First-principles data

According to transition-state theory on rev-vdW-DF2//r²SCAN+rVV10, the reaction [C2H5S]* + Ru(tmm)(CO)3 → [C2H5S]Ru(tmm)(CO)2* + CO (Ru(tmm)(CO)3 = tricarbonyl(trimethylenemethane)ruthenium) at a full inhibitor layer of ethanethiol (bound by EtSH → C2H5S* + ½ H2; 6.3 per nm²), less one molecule per cell, on bare Ru(0001) (1.57 nm² cell, gas at 10 Pa) (remark: not checked against measurements; from a constrained structure, not a true saddle; other bonds change too; the final products' energy is unknown; the top may be a constrained point on the way into the layer; with estimated vibrations) has a log₁₀ of the net reaction rate per surface site (s⁻¹) at 150 °C, side reactions ignored of -32.0, a log₁₀ of the net reaction rate per surface site (s⁻¹) at 250 °C, side reactions ignored of -26.2 and a log₁₀ of the net reaction rate per surface site (s⁻¹) at 350 °C, side reactions ignored of -22.1.
At the transition-state theory on optB88-vdW//r²SCAN+rVV10 level, the reaction [CH2O]* + HfCp(NMe2)3 → NMe2* + [CH2O]Hf(C5H5)(NMe2)2* (HfCp(NMe2)3 = (cyclopentadienyl)tris(dimethylamido)hafnium) at a full inhibitor layer of trimethoxy(propyl)silane (bound by Si(nPr)(OMe)3 → SiC5H13O2* + CH2O* + ½ H2; 2.0 per nm²) on bare W(110) slab (lateral cell area 1.48 nm², under 10 Pa of gas) (remark: not checked against measurements; from a constrained structure, not a true saddle; the final products' energy is unknown; with estimated vibrations) shows a log₁₀ of the net reaction rate per surface site (s⁻¹) at 150 °C, side reactions ignored of -29.3, a log₁₀ of the net reaction rate per surface site (s⁻¹) at 250 °C, side reactions ignored of -25.1 and a log₁₀ of the net reaction rate per surface site (s⁻¹) at 350 °C, side reactions ignored of -22.1.
According to transition-state theory on optB88-vdW//r²SCAN+rVV10, the reaction C4H12NOSi* + H2 → C4H13NOSi + H* at a full inhibitor layer of bis(dimethylamino)dimethylsilane (bound by SiMe2(NMe2)2 + H* → SiC4H12N* + C2H7N; 1.8 per nm²) on a-Al₂O₃ (7.2 OH/nm²) (lateral cell area 1.11 nm², under 10 Pa of gas) (remark: r2SCAN+rVV10 missed its lab check on layers' densities and losses; an unconfirmed saddle; one patch of a glass that a learned potential made; the slab has a lower form; with estimated vibrations) has a log₁₀ of the net reaction rate per surface site (s⁻¹) at 150 °C, side reactions ignored of -21.8, a log₁₀ of the net reaction rate per surface site (s⁻¹) at 250 °C, side reactions ignored of -16.4, a log₁₀ of the net reaction rate per surface site (s⁻¹) at 350 °C, side reactions ignored of -13.1 and a log₁₀ of the net reaction rate per surface site (s⁻¹) at 450 °C, side reactions ignored of -10.8.
At the transition-state theory on ωB97M-V//r²SCAN+rVV10 level, the reaction [C8H11O2Si]* + Ru(tmm)(CO)3 → [C8H11O2Si]Ru(tmm)(CO)2* + CO (Ru(tmm)(CO)3 = tricarbonyl(trimethylenemethane)ruthenium) at a full inhibitor layer of trimethoxy(phenyl)silane (bound by SiPh(OMe)3 + H* → SiC8H11O2* + CH4O; 2.1 per nm²) on a-SiO₂ (4.1 OH/nm²) (lateral cell area 1.45 nm², under 10 Pa of gas) (remark: not checked against measurements; an unconfirmed saddle; one patch of a glass that a learned potential made; the slab has a lower form; with estimated vibrations) shows a log₁₀ of the net reaction rate per surface site (s⁻¹) at 150 °C, side reactions ignored of -13.2, a log₁₀ of the net reaction rate per surface site (s⁻¹) at 250 °C, side reactions ignored of -11.0 and a log₁₀ of the net reaction rate per surface site (s⁻¹) at 350 °C, side reactions ignored of -9.5.
At the transition-state theory on rev-vdW-DF2//r²SCAN+rVV10 level, the reaction O-H* + BCl3 → O-BCl2* + HCl on a-HfO₂ (6.7 OH/nm²) (lateral cell area 1.19 nm², under 10 Pa of gas) (remark: this method missed its lab check on sticking probabilities; includes a surface proton's move; one patch of a glass that a learned potential made; the adsorbed product is no minimum; the products lie above the transition state; the saddle covers only an earlier part of the step; with estimated vibrations) shows a log₁₀ of the net reaction rate per surface site (s⁻¹) at 150 °C, side reactions ignored of 4.2, a log₁₀ of the net reaction rate per surface site (s⁻¹) at 250 °C, side reactions ignored of 4.3, a log₁₀ of the net reaction rate per surface site (s⁻¹) at 350 °C, side reactions ignored of 4.3 and a log₁₀ of the net reaction rate per surface site (s⁻¹) at 450 °C, side reactions ignored of 4.3.
At the transition-state theory on rev-vdW-DF2//r²SCAN+rVV10 level, the reaction [C5H7O2]* + RuO4 → [C5H7O2]O2RuO2* at a full inhibitor layer of acetylacetone (enol) (bound by Hacac + NH2* → C5H7O2* + NH3; 3.4 per nm²) on amorphous Si3N4 with 4.3 NH2 and 4.3 NH per nm² (1.16 nm² cell, gas at 10 Pa) (remark: not checked against measurements; its edge-sharing tetrahedra may be unusually reactive; one patch of a glass that a learned potential made; the product can fall back, so it assumes a further step that takes 1 s; the slab has a lower form; with estimated vibrations) shows a log₁₀ of the net reaction rate per surface site (s⁻¹) at 150 °C, side reactions ignored of 2.1, a log₁₀ of the net reaction rate per surface site (s⁻¹) at 250 °C, side reactions ignored of 1.3 and a log₁₀ of the net reaction rate per surface site (s⁻¹) at 350 °C, side reactions ignored of -0.8.
According to transition-state theory on rev-vdW-DF2//r²SCAN+rVV10, the reaction Hf(NMe2)4 → Hf(NMe2)3* + NMe2* (Hf(NMe2)4 = tetrakis(dimethylamido)hafnium) at a full inhibitor layer of diethyl sulfide (bound by Et2S → C4H9S* + ½ H2; 2.7 per nm²), less one molecule per cell, on bare Cu(111) slab (lateral cell area 1.48 nm², under 10 Pa of gas) (remark: not checked against measurements; an unconfirmed saddle; the inhibitors move aside, over an unknown barrier; the product can fall back, so it assumes a further step that takes 1 s; with estimated vibrations) has a log₁₀ of the net reaction rate per surface site (s⁻¹) at 150 °C, side reactions ignored of -22.4, a log₁₀ of the net reaction rate per surface site (s⁻¹) at 250 °C, side reactions ignored of -21.6 and a log₁₀ of the net reaction rate per surface site (s⁻¹) at 350 °C, side reactions ignored of -21.1.
According to transition-state theory on optB88-vdW//r²SCAN+rVV10, the reaction MoO2Cl2 → MoO2Cl* + Cl* at a full inhibitor layer of hexafluoroacetylacetone (enol) (bound by Hhfac → C5HO2F6* + ½ H2; 2.8 per nm²) on bare TiN(100) (1.78 nm² cell, gas at 10 Pa) (remark: not checked against measurements; an unconfirmed saddle; its electronic state is in doubt; the product can fall back, so it assumes a further step that takes 1 s; with estimated vibrations) has a log₁₀ of the net reaction rate per surface site (s⁻¹) at 250 °C, side reactions ignored of -18.2, a log₁₀ of the net reaction rate per surface site (s⁻¹) at 400 °C, side reactions ignored of -17.3 and a log₁₀ of the net reaction rate per surface site (s⁻¹) at 550 °C, side reactions ignored of -16.7.
At the transition-state theory on r²SCAN+rVV10 level, the reaction MoCl5 → MoCl4* + Cl* at a full inhibitor layer of butyl(dimethylamino)dimethylsilane (bound by SiMe2(nBu)(NMe2) → SiC8H20N* + ½ H2; 2.0 per nm²) on bare Mo(110) slab (lateral cell area 1.54 nm², under 10 Pa of gas) (remark: not checked against measurements; an upper limit; other bonds change too; the adsorbed precursor is ionized, so this holds only at about one per cell; the inhibitors move aside, over an unknown barrier; with estimated vibrations) shows a log₁₀ of the net reaction rate per surface site (s⁻¹) at 250 °C, side reactions ignored of 4.1, a log₁₀ of the net reaction rate per surface site (s⁻¹) at 400 °C, side reactions ignored of 4.1 and a log₁₀ of the net reaction rate per surface site (s⁻¹) at 550 °C, side reactions ignored of 4.0.
According to transition-state theory on rev-vdW-DF2//r²SCAN+rVV10, the reaction MoO2Cl* + H2 → MoHO2* + HCl on amorphous WO3 with 4.1 OH per nm² (a model of tungsten's native oxide), carrying the product of O-H* + MoO2Cl2 → O-MoO2Cl* + HCl (lateral cell area 1.46 nm², under 10 Pa of gas) (remark: not checked against measurements; a lower path may exist; one patch of a glass that a learned potential made; the precursor's own reaction is doubtful) has a log₁₀ of the net reaction rate per surface site (s⁻¹) at 150 °C, side reactions ignored of -13.1, a log₁₀ of the net reaction rate per surface site (s⁻¹) at 250 °C, side reactions ignored of -10.1, a log₁₀ of the net reaction rate per surface site (s⁻¹) at 350 °C, side reactions ignored of -8.1 and a log₁₀ of the net reaction rate per surface site (s⁻¹) at 450 °C, side reactions ignored of -6.6.
According to transition-state theory on HSE06-D3(BJ)//r²SCAN+rVV10, the reaction O-H* + Ru(EtCp)2 → O-Ru(EtCp)* + EtCpH (Ru(EtCp)2 = bis(ethylcyclopentadienyl)ruthenium) at a full inhibitor layer of butanethiol (bound by BuSH + OH* → C4H9S* + H2O; 3.0 per nm²), less one molecule per cell, on hydroxylated monoclinic ZrO2(-111), with 4.5 bridging OH per nm² (1.33 nm² cell, gas at 10 Pa) (remark: not checked against measurements; from a constrained structure, not a true saddle; other bonds change too; with estimated vibrations) has a log₁₀ of the net reaction rate per surface site (s⁻¹) at 150 °C, side reactions ignored of -21.0, a log₁₀ of the net reaction rate per surface site (s⁻¹) at 250 °C, side reactions ignored of -17.0 and a log₁₀ of the net reaction rate per surface site (s⁻¹) at 350 °C, side reactions ignored of -14.6.
According to transition-state theory on HSE06-D3(BJ)//r²SCAN+rVV10, the reaction [C5H7O2]* + MoCl5 → Cl* + [C5H7O2]MoCl4* at a full inhibitor layer of acetylacetone (enol) (bound by Hacac + OH* → C5H7O2* + H2O; 2.0 per nm²) on a-TiO₂ (4.1 OH/nm²) (lateral cell area 1.46 nm², under 10 Pa of gas) (remark: not checked against measurements; from a constrained structure, not a true saddle; in the adsorbed product the ligand only bridges to the surface; one patch of a glass that a learned potential made; the constraint may raise the top; the product can fall back, so it assumes a further step that takes 1 s; with estimated vibrations) has a log₁₀ of the net reaction rate per surface site (s⁻¹) at 250 °C, side reactions ignored of -2.9, a log₁₀ of the net reaction rate per surface site (s⁻¹) at 400 °C, side reactions ignored of -5.4 and a log₁₀ of the net reaction rate per surface site (s⁻¹) at 550 °C, side reactions ignored of -7.0.
At the transition-state theory on optB88-vdW//r²SCAN+rVV10 level, the reaction Hf(NMe2)4 → C8H23HfN4* + H* (by C-H scission; Hf(NMe2)4 = tetrakis(dimethylamido)hafnium) at a full inhibitor layer of bis(dimethylamino)dimethylsilane (bound by SiMe2(NMe2)2 → SiC6H17N2* + ½ H2; 1.2 per nm²), less one molecule per cell, on bare Pt(111) slab (lateral cell area 1.67 nm², under 10 Pa of gas) (remark: not checked against measurements; assumes that the H is carried off; with estimated vibrations) shows a log₁₀ of the net reaction rate per surface site (s⁻¹) at 150 °C, side reactions ignored of 0.2, a log₁₀ of the net reaction rate per surface site (s⁻¹) at 250 °C, side reactions ignored of 2.6 and a log₁₀ of the net reaction rate per surface site (s⁻¹) at 350 °C, side reactions ignored of 3.9.